crystal, symmetry, system, method, remark, result
InGaZnO4, P2/m, "Sn on Ga's site next to a vacancy of Zn, with its cations ordered, net spin 1 μB at charge 0 and 0 μB at charge -1", DFT-HSE06, "one charge is never the lowest (negative U); the carrier changes its orbital on the way; from an extrapolated curve; such barriers missed their lab check, and real ones can be far lower", classical hole capture barrier at charge -1 from the configuration coordinate diagram 0.00 eV
gallium(III) arsenide, -, "iron interstitial defect (Fe_i), total spin moment of 4 μB in the +2 charge state and 3 μB in the +1 charge state, with a metastable structure in the +1 charge state", DFT-HSE06, "from an extrapolated curve; such barriers missed their lab check, and real ones can be far lower", "Eb,n (classical, CC diagram, q = +2 before capture) 1.19 eV; classical hole capture barrier at charge +1 from the configuration coordinate diagram 0.07 eV"
α-quartz SiO2, P3221, "P on Si's site next to a vacancy of Si, net spin 1 μB at charge 0 and 0 μB at charge -1, in a metastable form at charge 0", DFT-HSE06, "such barriers missed their lab check, and real ones can be far lower", "Eb,n (classical, CC diagram, q = 0 before capture) 1.91 eV; Marcus-theory energy barrier to hole capture, initial charge -1 0.06 eV"
aluminum nitride, -, "magnesium–hydrogen defect pair (Mg_Al–H_i), spin state with total moment 1 μB for defect charge +1 and 0 μB for defect charge 0", HISS, "such barriers missed their lab check, and real ones can be far lower", "classical hole capture barrier at charge 0 from the configuration coordinate diagram 0.04 eV; Marcus-theory energy barrier to hole capture, initial charge 0 0.05 eV"
ferroelectric orthorhombic hafnium dioxide, -, "silicon atom occupying a hafnium lattice site (SiHf), spin state with total moment 1 μB for defect charge -1 and 0 μB for defect charge -2", DD-r²SCAN, "such barriers missed their lab check, and real ones can be far lower", "Eb,n (classical, CC diagram, q = -1 before capture) 0.00 eV; electron capture barrier from Marcus theory (initial charge state -1) 0.00 eV"
baddeleyite (zirconium oxide), -, "platinum atom occupying a zirconium lattice site (PtZr), total spin moment of 1 μB in the -1 charge state and 0 μB in the -2 charge state, with a metastable structure in the -1 charge state", DD-r²SCAN, "one charge is never the lowest (negative U); the host also self-traps holes; from an extrapolated curve; such barriers missed their lab check, and real ones can be far lower", classical hole capture barrier at charge -2 from the configuration coordinate diagram 0.76 eV
c-BN, -, "Cu on B's site, net spin 2 μB at charge 0 and 1 μB at charge -1, in a metastable form at charge 0", HISS, "the carrier changes its orbital on the way; from an extrapolated curve; such barriers missed their lab check, and real ones can be far lower", classical hole capture barrier at charge -1 from the configuration coordinate diagram 1.54 eV
beta-Si3N4, P63/m, "vacancy of N next to interstitial H, on the N site with 3 Si neighbours at a mean 1.74 Å, net spin 0 μB at charge -2 and 1 μB at charge -3", HISS, "such barriers missed their lab check, and real ones can be far lower", "Eb,n (classical, CC diagram, q = -2 before capture) 0.15 eV; electron capture barrier from Marcus theory (initial charge state -2) 0.15 eV"
silicon, -, "boron–gallium defect pair (BSi–GaSi), spin state with total moment 0 μB for defect charge 0 and 1 μB for defect charge -1", HISS, "the spin is unsure; from an extrapolated curve; such barriers missed their lab check, and real ones can be far lower", classical hole capture barrier at charge -1 from the configuration coordinate diagram 0.02 eV
rutile (titania), -, "zinc atom occupying a titanium lattice site (ZnTi), spin state with total moment 1 μB for defect charge -1 and 0 μB for defect charge -2", HISS, "one charge is never the lowest (negative U); depends on the cell's size; such barriers missed their lab check, and real ones can be far lower", "Eb,n (classical, CC diagram, q = -1 before capture) 0.55 eV"
cubic yttrium(III) oxide, "Ia-3, no. 206", "hydrogen interstitial defect (H_i), total spin moment of 1 μB in the 0 charge state and 0 μB in the -1 charge state, with a metastable structure in the 0 charge state", HISS, "one charge is never the lowest (negative U); the host also self-traps holes; such barriers missed their lab check, and real ones can be far lower", "classical hole capture barrier at charge -1 from the configuration coordinate diagram 0.16 eV; Marcus-theory energy barrier to hole capture, initial charge -1 0.08 eV"
germanium, -, "nitrogen–oxygen defect pair (N_Ge–O_i), spin state with total moment 0 μB for defect charge +1 and 1 μB for defect charge 0", DD-r²SCAN, "such barriers missed their lab check, and real ones can be far lower", "classical hole capture barrier at charge 0 from the configuration coordinate diagram 0.08 eV; Marcus-theory energy barrier to hole capture, initial charge 0 0.02 eV"
bixbyite indium sesquioxide, -, "molybdenum–vacancy defect pair (MoIn–VIn), on In bonded to 6 O at 2.19 Å on average and In bonded to 6 O at 2.19 Å on average, magnetization 1 μB per cell at charge +3 and 0 μB per cell at charge +2", DFT-HSE06, "one charge is never the lowest (negative U); a lower electronic state was found; the host also self-traps holes; such barriers missed their lab check, and real ones can be far lower", "classical hole capture barrier at charge +2 from the configuration coordinate diagram 0.00 eV; Marcus-theory energy barrier to hole capture, initial charge +2 0.00 eV"
rutile germanium oxide, -, "mercury atom occupying a germanium lattice site (HgGe), spin state with total moment 1 μB for defect charge -1 and 0 μB for defect charge -2", DD-r²SCAN, "such barriers missed their lab check, and real ones can be far lower", "Eb,n (classical, CC diagram, q = -1 before capture) 0.24 eV; electron capture barrier from Marcus theory (initial charge state -1) 0.30 eV; Marcus-theory energy barrier to hole capture, initial charge -2 0.95 eV"
A-lanthanum(III) oxide, -, "carbon atom occupying a lanthanum lattice site (CLa), spin state with total moment 1 μB for defect charge -4 and 0 μB for defect charge -5", DFT-HSE06, "the same atoms are lower as another defect; an unsure charge correction; such barriers missed their lab check, and real ones can be far lower", "Eb,n (classical, CC diagram, q = -4 before capture) 0.00 eV; electron capture barrier from Marcus theory (initial charge state -4) 0.00 eV"
corundum (aluminium oxide), -, "tantalum atom occupying an aluminum lattice site (TaAl), spin state with total moment 2 μB for defect charge 0 and 3 μB for defect charge -1", HISS, "such barriers missed their lab check, and real ones can be far lower", "Eb,n (classical, CC diagram, q = 0 before capture) 0.15 eV; electron capture barrier from Marcus theory (initial charge state 0) 0.15 eV"
β-Ga2O3, C2/m, "Na on Ga's site, on the Ga site with 6 O neighbours at a mean 2.00 Å, net spin 1 μB at charge -1 and 0 μB at charge -2", DFT-HSE06, "the carrier changes its orbital on the way; the host also self-traps holes; from an extrapolated curve; such barriers missed their lab check, and real ones can be far lower", classical hole capture barrier at charge -2 from the configuration coordinate diagram 0.05 eV
cubic diamond (carbon), -, "boron–hydrogen defect pair (B_C–H_i), spin state with total moment 1 μB for defect charge -1 and 0 μB for defect charge -2", DD-r²SCAN, "the pair isn't bound at some charges; such barriers missed their lab check, and real ones can be far lower", "Eb,n (classical, CC diagram, q = -1 before capture) 0.06 eV; electron capture barrier from Marcus theory (initial charge state -1) 0.07 eV"
rutile SnO2, P42/mnm, "Y on Sn's site, net spin 2 μB at charge +1 and 1 μB at charge 0", DFT-HSE06, "the carrier changes its orbital on the way; from an extrapolated curve; such barriers missed their lab check, and real ones can be far lower", "Eb,n (classical, CC diagram, q = +1 before capture) 0.28 eV; electron capture barrier from Marcus theory (initial charge state +1) 0.38 eV; classical hole capture barrier at charge 0 from the configuration coordinate diagram 0.16 eV; Marcus-theory energy barrier to hole capture, initial charge 0 0.17 eV"
gallium(III) nitride, -, "boron–vacancy defect pair (BGa–VN), total spin moment of 1 μB in the +2 charge state and 0 μB in the +1 charge state, with a metastable structure in the +1 charge state", HISS, "one charge is never the lowest (negative U); from an extrapolated curve; such barriers missed their lab check, and real ones can be far lower", "Eb,n (classical, CC diagram, q = +2 before capture) 0.88 eV"
4H-SiC, P63mc, "Ge on Si's site next to Ti on Si's site, on the hexagonal site of Si and the quasi-cubic site of Si, net spin 0 μB at charge 0 and 1 μB at charge -1", DFT-HSE06, "the pair isn't bound at some charges; such barriers missed their lab check, and real ones can be far lower", "Eb,n (classical, CC diagram, q = 0 before capture) 0.04 eV; electron capture barrier from Marcus theory (initial charge state 0) 0.04 eV"
ordered Hf0.5Zr0.5O2, "Pc, no. 7", "antimony atom occupying a hafnium lattice site (SbHf), spin state with total moment 0 μB for defect charge +1 and 1 μB for defect charge 0", DFT-HSE06, "one charge is never the lowest (negative U); the host also self-traps holes; such barriers missed their lab check, and real ones can be far lower", "classical hole capture barrier at charge 0 from the configuration coordinate diagram 1.21 eV; Marcus-theory energy barrier to hole capture, initial charge 0 0.73 eV"
indium(III) phosphide, -, "indium on the phosphorus site (InP), spin state with total moment 0 μB for defect charge +4 and 1 μB for defect charge +3", DFT-r2SCAN, "one charge is never the lowest (negative U); the carrier changes its orbital on the way; one vibration describes it poorly; one charge would lose its carrier to a band; such barriers missed their lab check, and real ones can be far lower", classical hole capture barrier at charge +3 from the configuration coordinate diagram 0.23 eV
zircon-type ZrSiO4, -, "nitrogen atom occupying an oxygen lattice site (NO), total spin moment of 1 μB in the +2 charge state and 0 μB in the +1 charge state, with a metastable structure in the +1 charge state", HISS, "one charge is never the lowest (negative U); the same atoms are lower as another defect; such barriers missed their lab check, and real ones can be far lower", "classical hole capture barrier at charge +1 from the configuration coordinate diagram 0.12 eV; Marcus-theory energy barrier to hole capture, initial charge +1 0.10 eV"